Computed values

compound; method; remark; log₁₀(doping limit/cm⁻³)
Ge, doped with 10^19.75 cm⁻³ Al, grown at 675 °C with 10^−1.5 bar of hydrogen, annealed at 675 °C; VASP (PBEsol with hybrid band edges); in holes, at the solubility limit; 20.20